First-principles data

With DFT (LDA), we obtain for InPS [P2₁/m] a ΔE_f of -0.36 eV/atom.
Calculations on B₂Ta₂W [P4/mbm] with PET-MAD-S 1.6 (machine-learned potential) yield an elastic modulus C44 of 187.3 GPa, a Poisson's ratio (Hill) of 0.180, a polycrystalline longitudinal sound velocity of 5.502 km/s, a v_t (polycrystal) of 3.437 km/s and a Debye temperature Θ_D from the average sound velocity of 489.6 K.
Calculations on AtH₂Na₃ [I4/mmm] (under biaxial strain of -2% in the (001) plane) with MS-PBEl yield a calculated E_g^dir of 4.122 eV.
Calculations on Al₂CuRu [Cmme] with DFT (PBEsol) yield a lowest ω_opt(Γ) (< 0 if imaginary) of 116.8 cm⁻¹.
Calculations on AuCuY₂ [Fm3̄m] with SCAN yield a mean density of states in a window of roughly ±0.2 eV centred on E_F of 0.530 states/eV per atom and an average Fermi velocity of 5.067 10⁵ m/s.
With HSE12, we obtain for Mg6AlGe [P4/mmm] a calculated E_g of 0.00 eV.
Calculations on CaGaRh₂Si [I4mm] (at 5 gigapascals) with DFT (PBEsol) yield a volume per atom of 16.4 Å³/atom.
With MACE-MPA-0 (machine-learned potential), we obtain for Al₄GaPSb₄ [R3m] a ΔE_f of -0.20 eV/atom.
Calculations on Ba₂FN [R3̄m] with DFT (r2SCAN) (remark: without LO-TO splitting) yield a maximum zone-center phonon frequency (no LO-TO splitting) of 392 cm⁻¹.
Calculations on ordered PbGe₀.₂₅Sn₀.₇₅ [P4̄3m] with DFT (r2SCAN) yield a unit cell dimension a of 6.662 angstrom, a D_calc of 7.064 g/cm^3 and an average nearest-neighbour interatomic distance of 2.838 angstrom.
With DFT (r2SCAN), we obtain for ordered Mg₀.₂₅Cd₀.₇₅S [P4̄3m] a Poisson's ratio (Hill) of 0.365, a polycrystalline longitudinal sound velocity of 4.550 km/s, a v_t (polycrystal) of 2.098 km/s and a Debye temperature Θ_D from the average sound velocity of 241.6 K.
Calculations on Cd₃MgS₂Se₂ [R3m] (under biaxial strain of -1% in the (0001) plane) with DFT (r2SCAN) yield a volume per atom of 20.7 Å³/atom.